Simulation summary

1. Pca2_1 Hf₀.₅Zr₀.₅O₂:Sn with 6.25% Sn on the cation sublattice and 1.56% uncompensated O vacancies on the O sublattice, stress-free, one Hf₁₅Zr₁₅Sn₂O₆₃ SQS, homogeneous ferroelectric reversal, oxygen shifting across the cation planes via the Pbcm phase: DFT-PBEsol (remark: not checked against measurements) polarization reversal barrier 142.6 meV per formula unit, energy difference between the reversed and initial states at fixed dopant positions 1.5 meV per formula unit, ½ΔP on switching, c-axis component 67.2 μC/cm2
2. ZrO₂ (polar orthorhombic Pca2₁) doped with Y on 6.25% of the cation sublattice and charge-balanced by vacancies on 1.56% of O sites, (111) thin film, in-plane biaxial strain +2%, one Zr₃₀Y₂O₆₃ quasirandom supercell, homogeneous ferroelectric switching with the path passing through the tetragonal polymorph: HSE06 on r2SCAN+rVV10 geometries (remark: not checked against measurements; the tetragonal structure is distorted) polarization reversal barrier 20.7 meV per formula unit
3. wz-GaN:Li,Zr with 4.17% Li and 8.33% Zr as percentages of all cation sites, zero stress, one Ga₄₂Zr₄Li₂N₄₈ SQS supercell, coherent switching path through the planar layered-hexagonal structure: r2SCAN+rVV10 (remark: not checked against measurements) polarization reversal barrier 364.3 meV per formula unit, energy difference between the reversed and initial states at fixed dopant positions -0.3 meV per formula unit, ½ΔP on switching, c-axis component 128.8 μC/cm2
4. ZrO₂ (polar orthorhombic Pca2₁) doped with Mg on 3.12% of the cation sublattice and charge-balanced by vacancies on 1.56% of O sites, (111) film, -2% biaxial strain, one Zr₃₁MgO₆₃ SQS, lowest-barrier unconstrained switching path found, 32 f.u.: DFT-PBEsol (remark: not checked against measurements; its saddle is one of uniform reversal) polarization reversal barrier 18.1 meV per formula unit
5. magnesium-doped wurtzite ZnO (33.3% of cation sites), ε = +3% (biaxial), (0001) film, Zn₃₂Mg₁₆O₄₈ SQS supercell, collective wurtzite-to-wurtzite inversion via the layered-hexagonal geometry: HSE06 on r2SCAN+rVV10 geometries (remark: not checked against measurements) polarization reversal barrier 91.6 meV per formula unit
6. gallium-doped wurtzite Al₀.₇₅Sc₀.₂₅N (16.7% of cation sites), ε = -3% (biaxial), (0001) film, Al₂₈Sc₁₂Ga₈N₄₈ SQS supercell, collective wurtzite-to-wurtzite inversion via the layered-hexagonal geometry: r2SCAN+rVV10 (remark: not checked against measurements) polarization reversal barrier 572.1 meV per formula unit, energy difference between the reversed and initial states at fixed dopant positions 4.7 meV per formula unit
7. wurtzite Al0.83Sc0.17N with In on 8.33% of the cation sites, stress-free, one quasi-random Al36Sc8In4N48 cell, lowest unconstrained path found for polarization reversal in 48 formula units: HSE06 on r2SCAN+rVV10 geometries (remark: not checked against measurements) polarization reversal barrier 77.6 meV per formula unit
8. gadolinium-doped wurtzite Al₀.₈₃Sc₀.₁₇N (4.17% of cation sites), no applied stress, one quasirandom Al₃₈Sc₈Gd₂N₄₈ supercell, lowest-energy route found for polarity inversion of 48 f.u., path unconstrained: DFT-r2SCAN (remark: not checked against measurements) polarization reversal barrier 69.8 meV per formula unit
9. Pca2_1 HfO₂:Si with 3.12% Si on the cation sublattice and 1.56% uncompensated O vacancies on the O sublattice, zero external stress, one special quasi-random Hf₃₁SiO₆₃ cell, domain-wall-free switching with interchange of the spacer and polar layers: HSE06 on r2SCAN+rVV10 geometries (remark: not checked against measurements; may be too low, as this method's own top may lie elsewhere; another path to the same state is lower) polarization reversal barrier 50.6 meV per formula unit
10. Ga,Sc-codoped polar orthorhombic (Pca2_1) ZrO₂ with Ga on 3.12% and Sc on 3.12% of the cation sites and compensating vacancies on 1.56% of the O sites, fully relaxed, one Zr₃₀GaScO₆₃ SQS, uniform switching through the tetragonal P4_2/nmc structure: DFT-r2SCAN (remark: not checked against measurements) polarization reversal barrier 36.4 meV per formula unit, energy difference between the reversed and initial states at fixed dopant positions 30.3 meV per formula unit, ½ΔP on switching, c-axis component 44.7 μC/cm2
11. polar orthorhombic (Pca21) ZrO2 with Sr on 3.12% of the cation sites and compensating vacancies on 1.56% of the O sites, (111) film at -2% biaxial strain, one quasi-random Zr31SrO63 cell, uniform polarization reversal through the tetragonal structure: DFT-r2SCAN (remark: not checked against measurements) polarization reversal barrier 43.5 meV per formula unit, energy difference between the reversed and initial states at fixed dopant positions 34.1 meV per formula unit, ½ΔP on switching, c-axis component 49.5 μC/cm2
12. noncentrosymmetric orthorhombic Pca2₁ polymorph of HfO₂, (101)-oriented film at -2% biaxial strain, lowest unconstrained polarization-switching path found for 32 formula units: DFT-PBEsol (remark: not checked against measurements; the saddle is unconfirmed; its saddle is one of uniform reversal) polarization reversal barrier 42.2 meV per formula unit